{"compound": "Ti at the fcc Rh Σ5 (310)[001] symmetric tilt GB", "system": "area per solute atom of 0.91 nm²", "method": "DFT (r2SCAN)", "remark": "not checked against measurements", "solute energy at the most stable free-surface site on either side of the fracture, relative to substitutional solution in bulk Rh (negative = segregates) [eV]": -0.34}